Simulation summary

At the SevenNet-l3i5 (machine-learned potential) level, Sr₂NbTiO₆ in P4/mmm shows a Hill-averaged shear modulus G_H of 81.06 GPa, a modulus of elasticity (Hill average) of 208.6 GPa, an elastic stiffness c11 of 308.7 GPa, an elastic stiffness c12 of 95.09 GPa, an elastic stiffness c13 of 91.64 GPa and an elastic stiffness c33 of 294.2 GPa.
According to PET-OMat-S (machine-learned potential), ordered Si₀.₅Ge₀.₅ in I2₁2₁2₁ has a Hill-averaged shear modulus G_H of 52.39 GPa, a modulus of elasticity (Hill average) of 126.4 GPa, a polycrystalline Poisson's ratio ν (Hill average) of 0.207, an empirically estimated Vickers hardness of 7.911 GPa, a longitudinal sound velocity v_l (polycrystalline) of 6.098 km s⁻¹ and a polycrystalline shear wave velocity of 3.708 km s⁻¹.
At the MACE-MPA-0+D3(BJ) (machine-learned potential) level, Al₅P₂As₂Sb in R3m shows a Hill-averaged shear modulus G_H of 34.33 GPa, a modulus of elasticity (Hill average) of 90.97 GPa, an elastic stiffness c11 of 139.3 GPa, an elastic stiffness c12 of 62.30 GPa, an elastic stiffness c13 of 56.53 GPa and an elastic stiffness c33 of 151.1 GPa.
At the MACE-MPA-0 (machine-learned potential) level, RuCoNi₂Ge₄ in Pm shows a Hill-averaged shear modulus G_H of 56.70 GPa, a modulus of elasticity (Hill average) of 149.7 GPa, a polycrystalline Poisson's ratio ν (Hill average) of 0.320, a longitudinal sound velocity v_l (polycrystalline) of 5.051 km s⁻¹, a polycrystalline shear wave velocity of 2.600 km s⁻¹ and an elastic-constant Debye temperature T_D of 359.2 K.
At the MACE-MPA-0 (machine-learned potential) level, Ta2Ru2PtCo3 in C2/m shows a Hill-averaged shear modulus G_H of 120.5 GPa and a modulus of elasticity (Hill average) of 313.6 GPa.
At the SevenNet-l3i5+D3(BJ) (machine-learned potential) level, HfGeO₄ (hafnium germanate) in P2/c shows a Hill-averaged shear modulus G_H of 52.39 GPa, a modulus of elasticity (Hill average) of 143.0 GPa, a polycrystalline Poisson's ratio ν (Hill average) of 0.365, a longitudinal sound velocity v_l (polycrystalline) of 5.875 km s⁻¹, a polycrystalline shear wave velocity of 2.712 km s⁻¹ and an elastic-constant Debye temperature T_D of 394.6 K.
At the PET-OMat-S (machine-learned potential) level, Ga₆AlN₃As₄ in R3m shows a Hill-averaged shear modulus G_H of 38.72 GPa, a modulus of elasticity (Hill average) of 99.74 GPa, an elastic stiffness c11 of 121.1 GPa, an elastic stiffness c12 of 54.04 GPa, an elastic stiffness c13 of 45.27 GPa and an elastic stiffness c33 of 181.7 GPa.
At the bond-order (force field) level, ordered CdSe₀.₅Te₀.₅ in R3m shows a Hill-averaged shear modulus G_H of 17.63 GPa, a modulus of elasticity (Hill average) of 46.63 GPa, a ΔE relative to P3m1 of -0.24 meV/atom, a polycrystalline Poisson's ratio ν (Hill average) of 0.322, a longitudinal sound velocity v_l (polycrystalline) of 3.393 km s⁻¹ and a polycrystalline shear wave velocity of 1.737 km s⁻¹.
At the MACE-MPA-0 (machine-learned potential) level, Co₂NBr in P3m1 shows a Hill-averaged shear modulus G_H of 27.53 GPa, a modulus of elasticity (Hill average) of 71.15 GPa, an elastic stiffness c11 of 121.5 GPa, an elastic stiffness c12 of 58.44 GPa, an elastic stiffness c13 of 14.58 GPa and an elastic stiffness c33 of 106.0 GPa.
At the LDA level, magnesium metagermanate ilmenite shows a Hill-averaged shear modulus G_H of 107.4 GPa, a modulus of elasticity (Hill average) of 269.7 GPa, an elastic stiffness c11 of 379.1 GPa, an elastic stiffness c12 of 139.9 GPa, an elastic stiffness c13 of 82.85 GPa and an elastic stiffness c33 of 306.1 GPa.
According to MACE-MPA-0 (machine-learned potential), ScBiTi₂O₆ in R3 has a Hill-averaged shear modulus G_H of 42.73 GPa, a modulus of elasticity (Hill average) of 117.5 GPa, an elastic stiffness c11 of 224.0 GPa, an elastic stiffness c12 of 133.8 GPa, an elastic stiffness c13 of 127.7 GPa and an elastic stiffness c33 of 188.1 GPa.
At the Stillinger-Weber (force field) level, Cd₅SSe₂Te₂ in R3m shows a Hill-averaged shear modulus G_H of 25.99 GPa, a modulus of elasticity (Hill average) of 66.21 GPa, an elastic stiffness c11 of 83.41 GPa, an elastic stiffness c12 of 31.03 GPa, an elastic stiffness c13 of 29.48 GPa and an elastic stiffness c33 of 92.29 GPa.